PET-OMAD-S (machine-learned potential) predicts that CaB2C2 (I4/mcm) has an average volume per atom of 10.3 Å³ per atom.